DFT results

When Mg2Sc2N2SO in I4/mmm is calculated with DFT (LDA) (remark: doubtful: it includes the strain energy of another functional's geometry), the MgScNO–MgScNS mixing energy (P4/mmm endmembers as reference) is 50.76 meV atom⁻¹.
We ran DFT-PBEsol on Fr2CdTe2 (francium cadmium telluride) in Ibam and found that its Debye temperature (elastic) is 87.38 K.
When WAl in Pm-3m is calculated with hybrid DFT (HSE06), the theoretical bandgap is 0.00 eV.
When AgInTe2 in I-42m is calculated with DFT (r2SCAN), the static εr is 11.3. In experiments on AgInTe2 (I-42d), the static permittivity is 16.1 (298 K).